Relaxed structures from a DFT study of N at the Σ5 (210)[001] symmetric tilt grain boundary in fcc Ag

They can include metastable forms and reference structures, such as a clean host or a free molecule. Learned potentials proposed many of the starting structures, and made any amorphous part.

A slab (Ag115N), relaxed in r2SCAN with the first 14 atoms held:
116
Lattice="8.2101 0 0 0 9.1792 0 0 0 39.11" pbc="T T F"
Ag 3.078 1.824 18.269
Ag 1.123 6.32 18.259
Ag 5.03 6.319 18.262
Ag 7.179 1.344 18.791
Ag 3.076 8.377 19.001
Ag 0.474 3.728 19.126
Ag 5.678 3.731 19.127
Ag 0.474 8.318 19.984
Ag 5.678 8.321 19.983
Ag 3.076 3.787 20.109
Ag 7.179 5.934 20.319
Ag 5.03 1.729 20.848
Ag 3.078 6.414 20.842
Ag 1.123 1.731 20.851
Ag 3.088 0.965 6.448
Ag 7.18 0.963 6.446
Ag 5.135 5.549 6.468
Ag 5.133 2.801 7.211
Ag 7.172 7.375 7.247
Ag 1.029 2.747 7.255
Ag 3.097 7.375 7.253
Ag 5.134 0.022 8.107
Ag 3.03 4.602 8.059
Ag 7.237 4.603 8.066
Ag 1.03 9.16 8.087
Ag 1.026 6.43 8.983
Ag 3.086 1.884 9.076
Ag 7.179 1.883 9.073
Ag 5.138 6.458 9.075
Ag 1.028 3.713 9.954
Ag 5.132 3.708 9.97
Ag 3.065 8.294 9.979
Ag 7.2 8.297 9.972
Ag 1.029 0.941 10.899
Ag 5.13 0.935 10.894
Ag 3.071 5.529 10.863
Ag 7.193 5.527 10.879
Ag 3.076 2.77 11.814
Ag 7.189 2.766 11.8
Ag 1.02 7.36 11.803
Ag 5.139 7.361 11.8
Ag 7.184 0.025 12.745
Ag 1.032 4.603 12.714
Ag 5.126 4.606 12.716
Ag 3.079 0.024 12.751
Ag 3.078 6.447 13.619
Ag 1.026 1.851 13.683
Ag 5.131 1.855 13.673
Ag 7.184 6.44 13.671
Ag 7.182 3.672 14.518
Ag 3.079 3.661 14.575
Ag 1.015 8.278 14.571
Ag 5.14 8.277 14.562
Ag 3.079 0.941 15.52
Ag 7.181 0.95 15.542
Ag 1.07 5.517 15.453
Ag 5.085 5.52 15.454
Ag 3.077 7.336 16.378
Ag 5.188 2.749 16.482
Ag 0.967 2.751 16.48
Ag 7.182 7.413 16.477
Ag 7.179 4.736 17.114
Ag 0.996 0.008 17.32
Ag 5.155 0.003 17.316
Ag 3.077 4.507 17.343
Ag 0.997 4.601 21.792
Ag 5.152 4.599 21.795
Ag 3.074 9.103 21.766
Ag 7.182 0.156 21.992
Ag 7.18 2.831 22.63
Ag 0.966 7.348 22.625
Ag 5.186 7.348 22.627
Ag 3.077 2.749 22.735
Ag 3.074 5.538 23.587
Ag 7.182 5.55 23.564
Ag 1.067 0.939 23.668
Ag 5.086 0.934 23.663
Ag 1.014 3.695 24.54
Ag 5.142 3.695 24.543
Ag 3.075 8.259 24.529
Ag 7.185 8.27 24.587
Ag 7.181 1.856 25.448
Ag 1.026 6.454 25.425
Ag 5.129 6.452 25.42
Ag 3.08 1.859 25.5
Ag 1.03 0.014 26.413
Ag 5.125 0.017 26.412
Ag 3.076 4.625 26.35
Ag 7.184 4.628 26.354
Ag 1.019 2.777 27.305
Ag 5.136 2.785 27.309
Ag 3.084 7.372 27.3
Ag 7.177 7.367 27.313
Ag 7.182 0.942 28.23
Ag 1.027 5.543 28.197
Ag 5.128 5.554 28.196
Ag 3.079 0.943 28.252
Ag 3.084 3.711 29.104
Ag 7.178 3.713 29.112
Ag 1.024 8.307 29.168
Ag 5.13 8.309 29.175
Ag 3.081 6.464 30.025
Ag 7.178 6.462 30.03
Ag 1.021 1.836 30.091
Ag 5.138 1.913 30.086
Ag 1.026 4.579 30.974
Ag 5.132 4.601 31.002
Ag 2.966 0.021 31.099
Ag 7.29 0.018 31.096
N 5.127 0.141 31.409
Ag 3.048 2.797 31.805
Ag 7.217 2.797 31.818
Ag 1.025 7.317 31.856
Ag 5.13 7.253 31.962
Ag 3.06 5.507 32.662
Ag 7.203 5.504 32.666

A slab (Ag115N), relaxed in r2SCAN with the first 14 atoms held:
116
Lattice="8.2101 0 0 0 9.1792 0 0 0 39.11" pbc="T T F"
Ag 3.078 1.824 18.269
Ag 1.123 6.32 18.259
Ag 5.03 6.319 18.262
Ag 7.179 1.344 18.791
Ag 3.076 8.377 19.001
Ag 0.474 3.728 19.126
Ag 5.678 3.731 19.127
Ag 0.474 8.318 19.984
Ag 5.678 8.321 19.983
Ag 3.076 3.787 20.109
Ag 7.179 5.934 20.319
Ag 5.03 1.729 20.848
Ag 3.078 6.414 20.842
Ag 1.123 1.731 20.851
Ag 3.087 0.966 6.455
Ag 7.182 0.963 6.455
Ag 5.135 5.55 6.471
Ag 5.134 2.803 7.217
Ag 1.029 2.748 7.26
Ag 3.098 7.375 7.258
Ag 7.172 7.376 7.251
Ag 5.133 0.023 8.113
Ag 3.03 4.604 8.061
Ag 7.238 4.605 8.068
Ag 1.032 9.161 8.094
Ag 1.026 6.431 8.988
Ag 3.087 1.886 9.081
Ag 7.18 1.885 9.078
Ag 5.139 6.459 9.076
Ag 1.029 3.715 9.955
Ag 5.132 3.709 9.974
Ag 3.066 8.295 9.984
Ag 7.2 8.298 9.976
Ag 1.03 0.943 10.903
Ag 5.13 0.936 10.899
Ag 3.071 5.529 10.864
Ag 7.193 5.528 10.881
Ag 3.076 2.771 11.816
Ag 7.19 2.767 11.804
Ag 1.02 7.361 11.806
Ag 5.14 7.361 11.801
Ag 7.185 0.025 12.748
Ag 1.033 4.604 12.715
Ag 5.126 4.607 12.718
Ag 3.079 0.025 12.754
Ag 3.079 6.447 13.621
Ag 1.027 1.852 13.685
Ag 5.131 1.855 13.677
Ag 7.185 6.439 13.673
Ag 7.183 3.672 14.521
Ag 3.08 3.661 14.578
Ag 1.016 8.279 14.571
Ag 5.141 8.278 14.56
Ag 3.079 0.94 15.525
Ag 7.181 0.951 15.542
Ag 1.07 5.517 15.453
Ag 5.086 5.52 15.455
Ag 3.076 7.336 16.379
Ag 0.967 2.751 16.48
Ag 5.189 2.75 16.485
Ag 7.182 7.414 16.477
Ag 7.181 4.737 17.116
Ag 0.994 0.007 17.32
Ag 5.155 0.003 17.314
Ag 3.077 4.507 17.343
Ag 1 4.608 21.79
Ag 5.15 4.603 21.792
Ag 3.077 9.098 21.771
Ag 7.181 0.155 21.992
Ag 7.181 2.836 22.623
Ag 0.965 7.347 22.632
Ag 5.188 7.347 22.63
Ag 3.077 2.755 22.726
Ag 3.079 5.542 23.599
Ag 7.179 5.545 23.571
Ag 1.072 0.937 23.654
Ag 5.082 0.94 23.652
Ag 1.016 3.699 24.535
Ag 5.14 3.698 24.541
Ag 3.079 8.259 24.54
Ag 7.184 8.268 24.587
Ag 7.186 1.859 25.42
Ag 1.024 6.447 25.435
Ag 5.133 6.449 25.44
Ag 3.078 1.872 25.483
Ag 1.032 0.028 26.387
Ag 5.123 0.03 26.384
Ag 3.077 4.615 26.372
Ag 7.184 4.618 26.381
Ag 1.011 2.78 27.305
Ag 5.148 2.782 27.305
Ag 3.071 7.367 27.298
Ag 7.187 7.368 27.312
Ag 3.07 0.949 28.232
Ag 7.19 0.967 28.211
Ag 1.023 5.537 28.211
Ag 5.133 5.532 28.216
Ag 3.07 3.709 29.128
Ag 1.012 8.311 29.13
Ag 5.143 8.297 29.109
Ag 7.196 3.714 29.152
Ag 5.123 1.856 30.023
Ag 3.081 6.472 30.021
Ag 1.032 1.839 30.11
Ag 7.18 6.511 30.082
Ag 3.02 0.034 31.023
Ag 7.226 0.006 31.017
Ag 5.072 4.628 31.046
Ag 1.114 4.574 31.061
N 7.209 4.716 31.39
Ag 1.055 7.387 31.817
Ag 5.091 7.417 31.836
Ag 7.15 2.631 31.89
Ag 3.115 2.781 31.86
Ag 5.116 0.914 32.651
Ag 3.084 5.62 32.686

A slab (Ag116N), relaxed in r2SCAN with the first 14 atoms held:
117
Lattice="8.2101 0 0 0 9.1792 0 0 0 39.11" pbc="T T F"
Ag 3.078 1.824 18.269
Ag 1.123 6.32 18.259
Ag 5.03 6.319 18.262
Ag 7.179 1.344 18.791
Ag 3.076 8.377 19.001
Ag 0.474 3.728 19.126
Ag 5.678 3.731 19.127
Ag 0.474 8.318 19.984
Ag 5.678 8.321 19.983
Ag 3.076 3.787 20.109
Ag 7.179 5.934 20.319
Ag 5.03 1.729 20.848
Ag 3.078 6.414 20.842
Ag 1.123 1.731 20.851
Ag 3.1 0.925 6.427
Ag 7.163 0.92 6.427
Ag 5.131 5.619 6.404
Ag 1.026 2.652 7.139
Ag 5.131 2.766 7.184
Ag 3.106 7.391 7.266
Ag 7.156 7.391 7.261
N 1.023 4.714 7.745
Ag 3.157 4.587 8.026
Ag 7.101 4.591 8.036
Ag 1.029 0.007 8.093
Ag 5.13 0.015 8.117
Ag 1.023 6.518 9.033
Ag 3.082 1.866 9.074
Ag 7.179 1.866 9.07
Ag 5.134 6.463 9.081
Ag 1.027 3.709 9.944
Ag 5.128 3.704 9.96
Ag 3.065 8.302 10.003
Ag 7.197 8.308 9.997
Ag 5.128 0.944 10.907
Ag 1.026 0.958 10.912
Ag 3.072 5.527 10.871
Ag 7.189 5.529 10.885
Ag 3.07 2.773 11.809
Ag 7.191 2.772 11.793
Ag 1.017 7.375 11.814
Ag 5.137 7.365 11.807
Ag 1.031 4.604 12.705
Ag 5.124 4.602 12.707
Ag 3.08 0.035 12.764
Ag 7.181 0.036 12.759
Ag 3.077 6.45 13.615
Ag 1.028 1.857 13.689
Ag 5.13 1.863 13.68
Ag 7.185 6.442 13.671
Ag 7.182 3.675 14.521
Ag 3.08 3.669 14.577
Ag 1.016 8.285 14.575
Ag 5.141 8.284 14.565
Ag 5.087 5.529 15.448
Ag 3.081 0.949 15.525
Ag 7.178 0.959 15.549
Ag 1.068 5.521 15.451
Ag 3.075 7.339 16.378
Ag 0.967 2.758 16.48
Ag 5.188 2.756 16.488
Ag 7.184 7.421 16.483
Ag 7.179 4.743 17.116
Ag 0.997 0.015 17.32
Ag 5.153 0.006 17.315
Ag 3.079 4.511 17.342
Ag 0.995 4.596 21.789
Ag 5.153 4.593 21.794
Ag 3.074 9.097 21.767
Ag 7.181 0.148 21.995
Ag 7.181 2.825 22.631
Ag 0.965 7.339 22.629
Ag 5.187 7.34 22.626
Ag 3.077 2.746 22.732
Ag 3.078 5.53 23.587
Ag 7.18 5.539 23.568
Ag 1.069 0.928 23.659
Ag 5.085 0.93 23.653
Ag 1.014 3.688 24.538
Ag 5.14 3.687 24.547
Ag 3.078 8.25 24.532
Ag 7.182 8.261 24.59
Ag 7.183 1.85 25.436
Ag 1.026 6.44 25.425
Ag 5.13 6.443 25.433
Ag 3.078 1.857 25.489
Ag 1.032 0.013 26.395
Ag 5.125 0.016 26.391
Ag 3.079 4.614 26.357
Ag 7.183 4.614 26.363
Ag 1.02 2.77 27.303
Ag 5.139 2.771 27.308
Ag 3.075 7.359 27.293
Ag 7.189 7.355 27.308
Ag 3.071 0.938 28.244
Ag 7.192 0.938 28.228
Ag 1.028 5.53 28.206
Ag 5.129 5.525 28.212
Ag 3.065 3.704 29.127
Ag 7.199 3.707 29.134
Ag 5.131 8.297 29.135
Ag 1.027 8.303 29.155
Ag 5.137 1.867 30.033
Ag 3.085 6.473 30.029
Ag 7.179 6.472 30.034
Ag 1.026 1.84 30.122
Ag 3.03 0.012 31.047
Ag 7.236 0.014 31.04
Ag 1.03 4.57 31.017
Ag 5.133 4.611 30.999
Ag 3.097 2.785 31.852
Ag 7.171 2.784 31.858
Ag 1.029 7.336 31.851
Ag 5.133 7.39 31.893
Ag 5.135 0.958 32.639
Ag 3.086 5.555 32.656
Ag 7.181 5.55 32.659
